First-principles data

CdSe (P42/mnm, No. 136), +4.5% biaxial strain in the (100) plane by PBE0 -> calculated smallest valence-to-conduction band gap at the same k-point 1.858 eV [expt.: unstrained CdSe (wurtzite, P63mc): band gap = 1.73 eV (at Γ)]
Ba2CaSb2 (P-3m1, No. 164), on the lattice of Ba2SrSb2 by HSE06 -> calculated VBM–CBM gap 0.8 eV
Nb7Mo (I4/mmm, No. 139) by HSE06 -> calculated VBM–CBM gap 0.0 eV
Ba3SiO (Pm-3m, No. 221), on the lattice of Sr3SiO by LDA -> DOS near EF (about ±0.2 eV) 0.293 states/eV per atom
Ca2TiO4 (P4122, No. 91), +1.5% uniaxial strain along [001], other dimensions held by HSE06 -> calculated smallest valence-to-conduction band gap at the same k-point 4.913 eV, total energy per atom referenced to zero strain 0.890 meV per atom, applied uniaxial stress (σ > 0 for tension) 1.861 GPa
ordered In0.5Al0.5N (C2/m, No. 12) by HSE06@PBE -> calculated VBM–CBM gap 2.7 eV [expt.: In0.5Al0.5N (alloy, wurtzite, P63mc): optical gap = 2.56 eV (film, sputtered on sapphire, degenerate n-type 10^20-10^21 cm-3, Burstein-Moss shifted)]
Zn2Hf2GeO8 (C2/m, No. 12) by LDA -> CBM effective mass 0.41 m₀
Nb5Ir (Cmmm, No. 65) by r2SCAN -> formation energy per atom -0.3 eV per atom
V6WSi (Pm-3, No. 200) by RPA@r2SCAN -> formation energy per atom -0.2 eV per atom
ordered Fe3Sn0.5Si0.5 (P4/mmm, No. 123), no spin by r2SCAN (remark: doubtful: it relaxed to a cell whose proportions differ from the given one's by over 8%) -> average volume per atom 11 Å³/atom
TiFe4In (F-43m), +2.4% biaxial strain in the (111) plane by PBEsol (remark: doubtful) -> DOS near EF (about ±0.2 eV) 0.694 states/eV per atom, degree of spin polarisation around EF 7.34 %, max. atomic spin moment ms 1.812 μ_B, E_MAE (easy axis > 0) 0.001 meV per atom, Ku 0.010 MJ/m³, orbital moment m_orb of the most strongly magnetic element 0.046 μ_B
AgAu5In4Sb4 (P-1, No. 2), at 3 GPa by PBEsol -> DOS near EF (about ±0.4 eV) 0.368 states/eV per atom
BaNb3O8 (P21/m, No. 11) by BEEF-vdW -> DOS near EF (about ±0.4 eV) 0.245 states/eV per atom
Xe (Im-3m, No. 229) by evGW0@r2SCAN -> calculated VBM–CBM gap 10.2 eV [expt.: Xe (solid, Fm-3m): band gap = 9.28 eV (exciton absorption spectrum)]
MoRh2Pt (Pmm2, No. 25), +0.75% uniaxial strain along [010] by vdW-DF-C09 -> DOS near EF (about ±0.2 eV) 1.064 states/eV per atom, mean Fermi velocity ⟨vF⟩ 3.531 10⁵ m/s, total energy per atom referenced to zero strain 1.073 meV per atom, applied uniaxial stress (σ > 0 for tension) 2.984 GPa
ordered Hf0.5Ti1.5P (I4mm, No. 107) by r2SCAN -> unit cell dimension a 3.622 Å, c 14.07 Å, density 6.907 g/cc, average nearest-neighbour interatomic distance 2.597 Å